Simulation summary

FrRb₂TaTe₄(001) (space group I-42m), film thickness 9.2 Å by HISS (remark: doubtful: it includes the strain energy of another functional's geometry) -> surface formation energy 0.1 J/m²
Co2Ni2Cu3 (space group R-3m), (10-11) surface, 8.5 Å film by SevenNet-0 (machine-learned potential) -> surface formation energy 1.7 J/m²
Ta(311) (space group Im-3m), film thickness 4.5 Å by DFT-LDA (remark: doubtful: it includes the strain energy of another functional's geometry) -> surface formation energy 3.0 J/m² [measured: Ta (bcc, Im-3m): mean surface energy 2.8 J/m²]
NbNiGe(001) (space group I4/mmm), film thickness 12.9 Å by PET-OMat-S (machine-learned potential) -> surface formation energy 1.8 J/m²
GeSi6C (space group R3m), (11-20) surface, 9.2 Å film by DFT-LDA (remark: doubtful: it includes the strain energy of another functional's geometry) -> surface formation energy 1.4 J/m²
Mo₂IrNiGe₂(001) (space group P-4m2), film thickness 12.6 Å by HSEsol (remark: doubtful: it includes the strain energy of another functional's geometry) -> surface formation energy 1.6 J/m²
CrP₂(100) (space group C2/m), film thickness 14.1 Å by r²SCAN+rVV10 (remark: doubtful: it includes the strain energy of another functional's geometry) -> surface formation energy 1.8 J/m²
Rb2MnHgCl6 (space group R-3), (11-20) surface, 10.9 Å film by MACE-MPA-0 (machine-learned potential) (remark: not the ground state) -> surface formation energy 0.1 J/m²
Li₂ZnSi(0001) (space group P6₃/mmc), film thickness 4.1 Å by r²SCAN+D3(BJ) (remark: doubtful: it includes the strain energy of another functional's geometry) -> surface formation energy 0.6 J/m²
PrRuGe(100) (space group P4/nmm), film thickness 4.2 Å by PET-OMat-S (machine-learned potential) -> surface formation energy 1.2 J/m²
Ta₂Mo(110) (space group I4/mmm), film thickness 6.8 Å by r2SCAN meta-GGA -> surface formation energy 2.8 J/m²
Ta₂Ge(100) (space group Pnma), film thickness 10.2 Å by HSE06 hybrid DFT (remark: doubtful: it includes the strain energy of another functional's geometry) -> surface formation energy 3.2 J/m²
ScTe(110) (space group P4/nmm), film thickness 8.4 Å by r²SCAN+SOC (remark: doubtful: it includes the strain energy of another functional's geometry) -> surface formation energy 0.4 J/m²
Ca3InN3 (space group P63/m), (0001) surface, 10.0 Å film by DFT-LDA (remark: doubtful: it includes the strain energy of another functional's geometry) -> surface formation energy 0.8 J/m²
CdHg₂Te₃(010) (space group Cc), film thickness 13.8 Å by r²SCAN+D3(BJ)-ATM+SOC (remark: doubtful: it includes the strain energy of another functional's geometry) -> surface formation energy 0.3 J/m²
AuBi(010) (space group Fddd), film thickness 9.1 Å by HISS (remark: doubtful: it includes the strain energy of another functional's geometry) -> surface formation energy 0.5 J/m²
Y₄CuIn(010) (space group P2₁/m), film thickness 13.9 Å by DFT-LDA (remark: doubtful: it includes the strain energy of another functional's geometry) -> surface formation energy 1.4 J/m²
TaNb₂WC₄(11-20) (space group R3m), film thickness 6.3 Å by PET-OMat-S (machine-learned potential) -> surface formation energy 2.5 J/m²
ordered CdS₀.₅Te₀.₅(100) (space group Pmn2₁), film thickness 8.7 Å by BLYP+D3 (remark: doubtful: it includes the strain energy of another functional's geometry) -> surface formation energy 0.5 J/m²
TaNbMo2 (space group Cmm2), (010) surface, 9.2 Å film by BEEF-vdW (remark: doubtful: it includes the strain energy of another functional's geometry) -> surface formation energy 2.6 J/m²
Mn₂Co₃Al(010) (space group Cmmm), film thickness 11.9 Å by HISS (remark: doubtful: it includes the strain energy of another functional's geometry) -> surface formation energy 1.3 J/m²
Zr2TaC2N (space group P3m1), (11-20) surface, 6.5 Å film by HSE06 hybrid DFT (remark: doubtful: it includes the strain energy of another functional's geometry) -> surface formation energy 3.2 J/m²
ordered K₀.₅Li₀.₅CuBr₂(001) (space group I222), film thickness 12.5 Å by HSE12s (remark: doubtful: it includes the strain energy of another functional's geometry) -> surface formation energy 0.1 J/m²
RbLi₂BiCl₆(11-20) (space group R-3), film thickness 6.6 Å by HISS (remark: doubtful: it includes the strain energy of another functional's geometry) -> surface formation energy 0.1 J/m²
Sc₂Te₃(100) (space group Fddd), film thickness 6.1 Å by PET-OMAD-S (machine-learned potential) -> surface formation energy 0.7 J/m²
WAs(110) (space group I4₁md), film thickness 3.5 Å by MACE-MPA-0 (machine-learned potential) -> surface formation energy 1.1 J/m²
Ti₆Al₂O(0001) (space group P-3m1), film thickness 18.5 Å by DFT (PBEsol) -> surface formation energy 2.4 J/m²
Ba₆Mg₂In(100) (space group Fmmm), film thickness 6.1 Å by HSE06 hybrid DFT (remark: doubtful: it includes the strain energy of another functional's geometry) -> surface formation energy 0.3 J/m²
Pb₂CdS₂Se(010) (space group P1), film thickness 8.4 Å by HISS (remark: doubtful: it includes the strain energy of another functional's geometry) -> surface formation energy 0.3 J/m²
HfTaAg(001) (space group P4/nmm), film thickness 9.6 Å by PET-OMat-S (machine-learned potential) -> surface formation energy 3.1 J/m²
NiFe₂Se₄(001) (space group C2/m), film thickness 10.4 Å by r2SCAN meta-GGA (remark: doubtful: it includes the strain energy of another functional's geometry) -> surface formation energy 0.8 J/m²
Mg3PtAu2 (space group P4/mmm), (110) surface, 4.5 Å film by r²SCAN+SOC (remark: doubtful: it includes the strain energy of another functional's geometry) -> surface formation energy 1.1 J/m²